First-principles data

Compound; Symmetry; System; Theory; Remark; Result; measured
Ti2W5; C2/m; -; EAM (force field); -; lowest zone-center optical phonon frequency (negative if imaginary) 110.0 cm⁻¹; -
RbMgInTe2 (rubidium magnesium indium telluride); Cmme; at the lattice parameters of RbMgAuTe2; MS2; -; calculated band-gap energy 0.00 eV; -
Pb2FeNbO6 (lead iron niobium oxide); Fm-3m; -; DFT-LDA; not the ground state; "DOS near EF (about ±0.2 eV) 0.258 states/eV per atom; spin polarization P close to the Fermi level 8.04 %; maximum spin magnetic moment on a single atom 3.668 Bohr magnetons"; PbFe0.5Nb0.5O3 (alloy, rhombohedral perovskite, R3): ordered moment = 2.55 μB (polycrystal, for Fe, 4.2 K, neutron diffraction)
La-Nb-Al compound LaNb2Al4; I4/mmm; -; DFT (PBEsol); -; E_form -0.36 eV/atom; -
RuO4 (ruthenium oxide); C2/c; -; r²SCAN+D3(BJ); -; atomic volume 14.6 A^3/atom; -
Ta-Pd compound TaPd7; I4/mmm; -; EAM (force field); -; B0 176 GPa; -
L10 VRh; -; external pressure of 6 GPa; DFT (PBEsol); -; calculated band-gap energy 0.00 eV; -
Mn-Fe-Al compound MnFe2Al; P4/mmm; -; HSE06 hybrid DFT; doubtful; atomic volume 13.9 A^3/atom; -
Fe-Co-Ni compound FeCo3Ni2; Cmmm; -; PBEsol+DMFT; -; "highest long-lived on-site d-electron moment in the paramagnetic (PM) phase 2.256 Bohr magnetons; maximum instantaneous local moment of a d shell 2.606 Bohr magnetons"; -
Mg3Pd4In2; P-3m1; -; MACE-MPA-0 (machine-learned potential); -; lowest zone-center optical phonon frequency (negative if imaginary) 51.68 cm⁻¹; -
HfZrIr2Co2Pb2; P-4m2; -; DFT (PBEsol); -; lowest zone-center optical phonon frequency (negative if imaginary) 67.03 cm⁻¹; -
ZrPd2RuSi4; Pm; -; r2SCAN meta-GGA; -; E_form -0.50 eV/atom; -
Pd2TeSeS2; P1; ordered, space group P1, 67% unlike pairs; AM05; doubtful: it includes the strain energy of another functional's geometry; energy relative to the P21 ordering -8.372 meV/atom; -
Ag-Cu-Al compound Ag2CuAl5; Cmmm; -; EAM (force field); -; "arithmetic mean of the Voigt and Reuss shear moduli 33.26 GPa; E_VRH 90.10 GPa; νH 0.354; polycrystalline P-wave velocity 5.268 km s⁻¹; polycrystalline transverse sound velocity 2.501 km s⁻¹; Debye temperature from elastic wave velocities 331.3 K"; -
Zr6NO; R-3; -; PET-OMat-S (machine-learned potential); without LO-TO splitting; highest optical phonon frequency at Γ 496 cm⁻¹; -
Hg3Zn2CdS3Se3; Cm; -; HSE06 hybrid DFT; -; E_form -0.53 eV/atom; -